Computed values

Q: What does PET-MAD-S 1.6 (machine-learned potential) give for the SrCaCr₂O₈ (100) surface (I4̄m2, No. 119) (7.4 Å thick)?
A: The specific surface energy is 0.35 J m⁻².

Q: What does r2SCAN+D4 give for the AuCuIn₄ (101) surface (P4/mmm, No. 123) (3.7 Å thick)?
A: The specific surface energy is 0.75 J m⁻².

Q: What does HSE06 hybrid DFT give for the Ti₃Zn₂Ga (110) surface (P4/mmm, No. 123) (7.9 Å thick) (remark: doubtful: it includes the strain energy of another functional's geometry)?
A: The specific surface energy is 1.84 J m⁻².

Task: estimate the DFT (PBEsol) result for the (100) surface of Ba4PBiO (I4mm) (7.7 Å film).
Answer: specific surface energy 0.58 J m⁻²

Task: estimate the DFT (PBEsol) result for the LaPdNiSb₂ (100) surface (P4/nmm, No. 129) (6.8 Å thick).
Answer: specific surface energy 1.01 J m⁻²

Task: estimate the HSE06 hybrid DFT result for the Ga₃P₂As (010) surface (Cc, No. 9) (5.8 Å thick).
Answer: specific surface energy 0.82 J m⁻²

Q: What does optPBE-vdW give for the Ca₃Ga₂Ge₄ (010) surface (C2/m, No. 12) (8.2 Å thick) (remark: doubtful: it includes the strain energy of another functional's geometry)?
A: The specific surface energy is 0.86 J m⁻².

Q: What does HSE06 hybrid DFT give for the Nb₅Ge (010) surface (Cmmm, No. 65) (20.3 Å thick) (remark: doubtful: it includes the strain energy of another functional's geometry)?
A: The specific surface energy is 2.80 J m⁻².

Q: What does r2SCAN meta-GGA give for the (11-20) surface of Ti2RhNiSb2 (R3m) (4.2 Å film) (remark: doubtful: it includes the strain energy of another functional's geometry)?
A: The specific surface energy is 1.37 J m⁻².

Q: What does r2SCAN meta-GGA give for the Mg₂Cd₃Te₅ (100) surface (C2, No. 5) (5.1 Å thick)?
A: The specific surface energy is 0.47 J m⁻².

Task: estimate the PET-OMat-S (machine-learned potential) result for the NiCuAl₂ (110) surface (Fm3̄m, No. 225) (8.2 Å thick).
Answer: specific surface energy 1.25 J m⁻²

Q: What does HSE06 hybrid DFT give for the RbLaS₂ (112̄0) surface (R3̄m, No. 166) (4.3 Å thick)?
A: The specific surface energy is 0.49 J m⁻².